r2SCAN predicts that Ni3CuGe6 (I4/mmm) has a bulk modulus of 122 GPa.
PBEsol gives rhenium triboride (P-6m2, #187) a bulk modulus of 337 GPa.
r2SCAN gives RbNa3Ta2W2O12 (R-3m) a bulk modulus of 219 GPa.
r2SCAN gives LaMg12 (I4/mmm, #139) a bulk modulus of 40 GPa.
r2SCAN predicts that PdCdAs (I4/mmm, #139) has a bulk modulus of 95 GPa.
r2SCAN+rVV10 gives Sc3PbBiTe (P63mc, #186) a bulk modulus of 64 GPa.
r2SCAN gives Mg4Al3O (R-3m, #166) a bulk modulus of 69 GPa.
r2SCAN predicts that CdGeP2 (Pna21) has a bulk modulus of 73 GPa.
r2SCAN gives LiSc7B8O4 (P-3m1, #164) a bulk modulus of 156 GPa.
r2SCAN+rVV10 predicts that SnSb2Te (R3m) has a bulk modulus of 33 GPa.
r2SCAN gives MgZn4Be3Te8 (P-4) a bulk modulus of 51 GPa.
PBEsol predicts that HfPN (P4/nmm, #129) has a bulk modulus of 188 GPa.
r2SCAN+rVV10 predicts that LiGa6Si (Cmc21, #36) has a bulk modulus of 60 GPa.
r2SCAN gives Zn2AuInTe4 (I-4, #82) a bulk modulus of 49 GPa.
r2SCAN gives lithium aluminate (Ia-3d, #230) a bulk modulus of 96 GPa.
r2SCAN predicts that Zn2GeSe4 (I-42m, #121) has a bulk modulus of 41 GPa.
r2SCAN gives OsIr2ZnGa2Ge2 (Pnn2, #34) a bulk modulus of 187 GPa.
r2SCAN gives Zn2GaAsS2 (Cmc21, #36) a bulk modulus of 73 GPa.
r2SCAN+U predicts that Mg3Ni2Mn3O8 (R-3m, #166) has a bulk modulus of 174 GPa.
r2SCAN gives RbLaSiO4 (P212121) a bulk modulus of 93 GPa.
r2SCAN predicts that Ca2(BO3)Cl (P21/c, #14) has a bulk modulus of 69 GPa.
r2SCAN+rVV10 predicts that Bi2Hg2TaO4F4 (P21/c, #14) has a bulk modulus of 83 GPa.
r2SCAN predicts that Pd5BH4 (I4/m, #87) has a bulk modulus of 152 GPa.
r2SCAN predicts that Sc2ReTc3 (P63/mmc, #194) has a bulk modulus of 210 GPa.
r2SCAN gives Cd3Zn5Br16 (C2, #5) a bulk modulus of 6 GPa.
r2SCAN gives PbSi (F-43m, #216) a bulk modulus of 48 GPa.
r2SCAN predicts that CoSbSe (P213) has a bulk modulus of 110 GPa.
r2SCAN predicts that LiNi3O4 (Pm-3m) has a bulk modulus of 207 GPa.
r2SCAN predicts that Ca6MgNiPt (Immm, #71) has a bulk modulus of 32 GPa.
r2SCAN+rVV10 predicts that SnAs2Te4 (R-3m, #166) has a bulk modulus of 36 GPa.
r2SCAN+rVV10 gives SrCaCuSi (R3m) a bulk modulus of 29 GPa.
r2SCAN predicts that Cu3Ge2Si3P6 (I-43m, #217) has a bulk modulus of 86 GPa.